Computed values

We ran TPSS on tetragonal LaNb$_{2}$Al$_{4}$ in #139 and found that its DOS near E$_{F}$ (about ±0.2 eV) is 0.827 states/eV per atom.
When triclinic ZnYGaSe$_{2}$STe in #1 (at the lattice parameters of ZnInGaSe$_{2}$STe) is calculated with PET-MAD-S 1.6 (machine-learned potential) (remark: without LO-TO splitting), the maximum zone-center phonon frequency (no LO-TO splitting) is 335 1/cm.